Simulation summary

LAK on r²SCAN geometries predicts that an O atom (bonded to 1 In and 2 Ga; 3.46 Å from the defect) at an O vacancy (charge +2; the missing O was bonded to 2 In and 2 Zn; nearest metals In at 2.0 Å, Zn at 2.2 Å, Zn at 2.3 Å, Ga at 3.4 Å and Ga at 3.8 Å) in InGaZnO4 in a low-density amorphous state at 5.24 g/cm³ (remark: such values missed their lab check; a learned potential made the glass; includes a lasting rearrangement of the glass) has a ¹⁷O quadrupole coupling constant (C_Q) of 5.81 MHz.

HSE06//r²SCAN+rVV10 gives the removal of one surface atom as H2O(g) on rearranged amorphous SiO2 surface with free OH at an adsorbed HF coverage of 5.5 nm⁻² (periodic surface cell, 1.45 nm² in area) (remark: not checked against measurements; a rebuilt layer, which a real surface needn't reach; an upper bound; one patch of a glass that a learned potential made) an E_removal (easiest site found, any ligands from the surface) of 0.22 eV.